- polar orthorhombic (Pca21) ZrO2 with S on 1.56% of the anion sites, stress-free, Zr32O63S cell: r2SCAN (remark: not checked against measurements) BH 199 GPa, shear modulus G (VRH) 103 GPa
- non-crystalline Ga-Zn oxide of metal composition Ga:Zn = 5:1, O atom (bonded to 2 Ga and 2 Zn at 1.82 to 2.24 Å), quenched sample no. 4, free of defects: r²SCAN with semicore states (remark: such values missed their lab check; a learned potential made the glass) ¹⁷O quadrupolar coupling constant C_Q 2.72 MHz
- transfer of a single chlorine atom from adsorbed Al(N(CH₃)₂)Cl₂ to the aluminum-terminated Ni₂Al₃(101̄1) surface leaving adsorbed Al(N(CH₃)₂)Cl: rev-vdW-DF2 (remark: this method missed its lab check) activation energy from the adsorbed reactant 0.35 eV, transition-state energy relative to the gas-phase reactant -2.54 eV
- 4H-SiC, C-H pair (Cᵢ–Hᵢ), overall spin moment 1 μB when the defect charge is 0, 0 μB when it is -1, metastable arrangement when it is -1: HSE06 (remark: such values missed their lab check) ΔE_rel at q = 0, initial geometry q = -1 0.35 eV, SHR in charge state 0, from the geometry of charge state -1 4.1, effective phonon frequency ħΩ for charge state 0 in the 0/-1 configuration coordinate diagram 77 meV, ΔE_rel at q = -1, initial geometry q = 0 0.33 eV, SHR in charge state -1, from the geometry of charge state 0 3.9, effective phonon frequency ħΩ for charge state -1 in the 0/-1 configuration coordinate diagram 76 meV